compound & symmetry & method & bulk elastic modulus [GPa] & experiment \\
\hline
IrMoSb$_4$C$_6$O$_6$F$_{26}$ & No. 1 & r2SCAN+rVV10 & 15 & - \\
Li3YNi8 & R3m & DFT (r2SCAN) & 121 & - \\
Hf$_4$N & No. 64 & DFT (r2SCAN) & 141 & - \\
LiMn$_2$N$_3$ & No. 36 & DFT (r2SCAN) & 105 & - \\
Ta$_4$Mo$_3$Ir & No. 229 & DFT (r2SCAN) & 257 & - \\
MgGa2Te4 & I-4 & DFT (r2SCAN) & 30 & - \\
Mg$_2$ZrIr$_3$ & No. 164 & DFT (r2SCAN) & 179 & - \\
SiF$_4$ & No. 217 & r2SCAN+rVV10 & 12 & - \\
Cd$_2$SnGeP$_4$ & No. 82 & r2SCAN+rVV10 & 72 & - \\
fresnoite (Ba$_2$TiSi$_2$O$_8$) & - & DFT (r2SCAN) & 90 & bulk modulus 56.9 GPa (fresnoite, single crystal, 298 K, adiabatic) \\
MgTiAu2 & Fm-3m & DFT (r2SCAN) & 129 & - \\
BaBAsO5 & P3121 & DFT (r2SCAN) & 83 & - \\
Sr4Bi2O & I4/mmm & r2SCAN+rVV10 & 43 & - \\
Y$_5$Nb$_2$O$_{12}$ & No. 2 & DFT (r2SCAN) & 160 & - \\
AlAsO$_3$ & No. 148 & r2SCAN+D4 & 55 & - \\
CeTi$_2$O$_6$ & No. 15 & DFT (r2SCAN) & 148 & - \\